Simulation summary

Compound	Space group	Theory	Remark	Result
monoclinic Ga₄Si	C2/m, No. 12	DFT-r2SCAN	-	magnetization M 0.00 μB per atom
orthorhombic LaFe₂SbO₆	Cmc2₁, No. 36	DFT-r2SCAN	-	formation enthalpy -2.11 eV/atom
triclinic Ra₄Bi₂O₉	P-1, No. 2	DFT-HSE06	-	calculated minimum direct band gap 1.99 eV
trigonal ScMgNi₅	P3m1, No. 156	DFT-r2SCAN	the magnetic order is undecided	magnetization M 0.11 μB per atom
trigonal PtSn₃O₅	P-3m1, No. 164	r2SCAN+rVV10	-	formation enthalpy -1.41 eV/atom
PtGaAl	F-43m	DFT-PBEsol	-	formation enthalpy -0.73 eV/atom
perovskite SrIrO₃	Pnma, No. 62	DFT-r2SCAN	-	formation enthalpy -1.79 eV/atom
rhombohedral YMg₃AsP₂	R3m, No. 160	r2SCAN+rVV10	-	V/N 21.0 A^3/atom